Simulation summary

* ZrTiTe₄ in C2/m: HSE06+D3(BJ) density of states N(E) averaged over approximately E_F ± 0.4 eV 0.246 states/eV per atom
* inverse Heusler Mn2CoGe in F-43m: PBEsol (remark: doubtful) formation energy per atom -0.18 eV per atom
* Ti₂TaNb in Pmm2, 1 + 1 superlattice: MACE-MPA-0 (machine-learned potential) maximum zone-centre phonon frequency ω_max of the modelled cell 211.0 cm-1
* NaInAs in C2/m: HSE06 lattice parameter a 10.41 angstrom, lattice parameter b 4.230 angstrom, c-axis lattice parameter 7.511 angstrom, ρ_calc 4.354 g cm⁻³, average nearest-neighbour interatomic distance 2.794 angstrom, β (conventional cell) 101.0 °